Simulation summary

- HfCoSi [R-3m]: SevenNet-l3i5 (machine-learned potential) bulk modulus 146 GPa
- Sc3TiSn2N2 [P3m1, no. 156]: DFT-PBEsol bulk modulus 126 GPa